First-principles data

Sc2NiSb (Amm2, #38) by PET-OMat-S (machine-learned potential) (remark: without LO-TO splitting) => highest optical phonon frequency at Γ 233 1/cm